DFT results

r²SCANh gives KScHf2O6 (No. 121) a theoretical band gap Eg of 4.55 eV. HSE06@PBE gives AlGaAsP (No. 25) a theoretical band gap Eg of 2.13 eV. GGA-PBE predicts that K3TeF (No. 221) (+2.4% (001) biaxial strain) has a theoretical band gap Eg of 2.32 eV. r²SCAN+rVV10 gives YLuSi2O7 (No. 12) a theoretical band gap Eg of 5.24 eV.